1. HfZrO<sub>4</sub> (space group Pc, monoclinic), point defect O<sub>i</sub>, polar orthorhombic phase, Hf and Zr in alternate (001) planes, charge 0, on the O site with 2 Zr at 2.04 to 2.16 Å and 1 Hf at 2.13 Å: r²SCAN (remark: such values missed their lab check) O 1s initial-state CLS (binding-energy scale, perfect-crystal reference) of one atom at a distance of 2.8 Å from the defect centre 0.11 eV, O 1s initial-state CLS (binding-energy scale, perfect-crystal reference) of one atom at a distance of 2.9 Å from the defect centre 0.11 eV, O 1s initial-state CLS (binding-energy scale, perfect-crystal reference) of one atom at a distance of 3.3 Å from the defect centre 0.01 eV, O 1s initial-state CLS (binding-energy scale, perfect-crystal reference) of one atom at a distance of 3.4 Å from the defect centre 0.00 eV, O 1s initial-state CLS (binding-energy scale, perfect-crystal reference) of one atom at a distance of 4.0 Å from the defect centre 0.16 eV, O 1s initial-state CLS (binding-energy scale, perfect-crystal reference) of one atom at a distance of 4.3 Å from the defect centre 0.18 eV
2. bond scission in a free Mg(SH)<sub>2</sub> molecule to form Mg(SH) and SH: B2GP-PLYP-D3(BJ)//ωB97X-D3(BJ) (remark: not checked against measurements) 0 K bond dissociation energy 3.48 eV
3. formation of TiCl<sub>3</sub>* and CH<sub>4</sub>* from Ti(CH<sub>3</sub>)Cl<sub>3</sub>* and H* on Al-terminated γ-TiAl(110): optB88-vdW//rev-vdW-DF2 (remark: this method puts whole depositions too far uphill) reaction energy E<sub>rxn</sub>, non-interacting separate adsorbates 0.29 eV
4. reaction of adsorbed Mo(CH<sub>2</sub>CHCH<sub>2</sub>) with adsorbed H to give adsorbed Mo and adsorbed CH<sub>3</sub>CHCH<sub>2</sub> on the (110) surface of molybdenum: rev-vdW-DF2 (remark: this method puts whole depositions too far uphill) reaction energy E<sub>rxn</sub>, non-interacting separate adsorbates 0.57 eV
5. isolated slab with 5 metal-atom layers built from bulk P21/c HfO<sub>2</sub> in the (-111) orientation, with 1 NH3 taken up on each face per 44 Å² cell: r2SCAN+rVV10 (remark: not checked against measurements) average bond length of surface NH<sub>3</sub> bonded to 1 metal atom 2.35 angstrom, mean net Bader charge of NH<sub>3</sub> attached to 1 cation at the surface 0.07 e, average bond length of 2-fold coordinated surface O 2.01 angstrom, average Bader charge on surface O atoms bonded to 2 cations -1.26 e, average bond length of 3-fold coordinated surface O 2.14 angstrom, average Bader charge on surface O atoms bonded to 3 cations -1.33 e
6. RhAl(110) surface (CsCl prototype) with one oxygen adatom per simulation cell, 100 Å² surface cell: r²SCAN (remark: not checked against measurements; a wider cell would probably scatter more) fraction of reflected electrons with conserved in-plane wavevector 0.73, fraction of electrons reflected into a different band 0.19
7. MeNHNH2 adsorbed on bare Cu(111), coverage 1.14 per nm², intact: r2SCAN+rVV10 net Bader charge of the adsorbate 0.11 e, ΔΦ -1.64 eV
8. a-InGaZnO<sub>4</sub> (cooling rate 270 K/ps), O atom (neighbours In at 2.12 Å (which has 4 O), In at 2.18 Å (5 O), In at 2.27 Å (5 O); 2.49 Å from the defect) with the most spin in its sphere at an O vacancy (charge +1; the missing O was bonded to 3 In and 1 Ga; nearest metals In at 1.5 Å, In at 2.1 Å, In at 2.4 Å, Ga at 2.8 Å and In at 3.6 Å): HSE06 on r2SCAN geometries (remark: a learned potential made the glass; this form is never the stable one in HSE06) l = 0 component of the spin population in the atom's PAW augmentation sphere 0.012 electrons, p component of the local spin magnetization in the PAW sphere 0.160 electrons
9. electron-impact fragmentation of AlHI<sub>2</sub> gas into the cation AlHI⁺ and the atomic anion I⁻: ωB97M-V//ωB97X-D3(BJ) (remark: not checked against measurements) thermochemical onset at 0 K 7.58 eV
10. amorphous WO3 with 4.1 OH per nm² (a model of tungsten's native oxide), tricarbonyl(trimethylenemethane)ruthenium adsorbed on a full inhibitor layer of trimethoxy(propyl)silane (bound by Si(nPr)(OMe)3 + H* → SiC5H13O2* + CH4O; 2.0 per nm²), 1.46 nm² cell: rev-vdW-DF2//r2SCAN+rVV10 (remark: not checked against measurements; one patch of a glass that a learned potential made) molecular E<sub>ads</sub>, negative for exothermic adsorption -0.49 eV
11. CF adsorbed on hydroxylated monoclinic ZrO2(-111), with 4.5 bridging OH per nm², coverage 0.75 per nm², reacted: split into CO (with O from the surface, on Zr) and F (on Zr), 1 C-F bond opened: rev-vdW-DF2//r2SCAN+rVV10 (remark: not checked against measurements; other products may be lower) reactive adsorption energy from the gas (negative if exothermic) -3.62 eV
12. amorphous oxide of In and Ga in the atomic ratio 1:1, O atom (of a hydroxyl; neighbours Ga at 1.92 Å (which has 5 O), In at 2.21 Å (4 O), In at 2.65 Å (7 O); H at 1.013 Å; 1.01 Å from the defect) at interstitial H (charge -1; as a hydroxyl; nearest metals Ga at 2.3 Å, In at 2.5 Å, In at 2.7 Å, In at 2.7 Å and In at 2.9 Å): HSE06 ΔSCF on r2SCAN geometries (remark: a learned potential made the glass; metals trap two of the electrons, and in HSE06 such forms are almost never as stable as charge +1; without the cell's charged background, about 0.2 eV higher per unit of positive charge) XPS chemical shift ΔE<sub>b</sub> of the O 1s level relative to its mean in the defect-free film 0.26 eV